With DFT-HSE06, we obtain for Se substituting for S (site 4 of 6) in a sheet of Sb3AsS6 (1 in 18) (remark: doubtful: it relaxed to a cell whose proportions differ from the given one's by over 8%) a calculated largest energy gap near the Fermi level of 1.903 eV and a calculated electronic gap between occupied and empty levels of 1.903 eV. Calculations on monoclinic Ga6PAs5 (Pm) with DFT-HSE06 yield a calculated largest energy gap near the Fermi level of 1.595 eV and a calculated electronic gap between occupied and empty levels of 1.595 eV. With DFT-PBEsol, we obtain for a neutral As_Al center in orthorhombic GaAl2BAs4 (Pmm2) (64-atom supercell) a calculated largest energy gap near the Fermi level of 0.358 eV and a calculated electronic gap between occupied and empty levels of 0.000 eV. Calculations on a Sr_K center (site 1 of 2) in rhombohedral potassium tantalum niobium oxide (K4Ta3NbO12) (R-3m) (substitution level 1/8) with DFT-HSE06 yield a calculated largest energy gap near the Fermi level of 3.460 eV and a calculated electronic gap between occupied and empty levels of 0.000 eV. Calculations on a neutral F_i center in trigonal cesium sodium lead fluoride (CsNaPbF6) (P312) (27-atom supercell) with evGW0@r²SCAN yield a calculated largest energy gap near the Fermi level of 7.937 eV and a calculated electronic gap between occupied and empty levels of 7.937 eV. Calculations on stannite-type Cu2HgGeS4 with HLE17 yield a calculated largest energy gap near the Fermi level of 0.725 eV and a calculated electronic gap between occupied and empty levels of 0.725 eV. In the lab, Cu2HgGeS4 (high-temperature orthorhombic, Pmn21) shows a band gap of 1.6 eV. With BEEF-vdW, we obtain for a neutral P_Ga center (site 2 of 7) in rhombohedral Ga7P6As (R3m) (42-atom supercell) (remark: doubtful) a calculated largest energy gap near the Fermi level of 0.318 eV. Calculations on P substituting for O in K2H2MnOF5 (P21/m) (1 in 4) with r²SCAN+rVV10 (remark: not the ground state; doubtful) yield a calculated largest energy gap near the Fermi level of 1.237 eV.